First-principles data

Bi₃Pd (Im-3), spin-orbit: if heavy | Eliashberg theory (on r²SCAN's linear response, with PBEsol's spin-orbit correction) | coherence length ξ of the defect-free superconductor from r2SCAN, with any correction for spin-orbit interaction 81 nm | λ × mean-squared phonon energy from r2SCAN (SOC correction included, if any) 64 meV²